First-principles data

According to r2SCAN, an O atom (bonded to 1 Ga and 3 Zn; 3.00 Å from the defect) at interstitial H (charge -1; as a hydroxyl; nearest metals Zn at 2.4 Å, Zn at 2.4 Å, Ga at 2.5 Å, Zn at 2.9 Å and Zn at 3.1 Å) in amorphous Ga-Zn oxide (Ga:Zn = 1:2) (remark: such values missed their lab check; a learned potential made the glass; metals trap two of the electrons, and in HSE06 such forms are almost never as stable as charge +1; includes a lasting rearrangement of the glass) has a ¹⁷O quadrupole coupling constant (C_Q) of 3.34 MHz and a quadrupolar asymmetry of 0.78.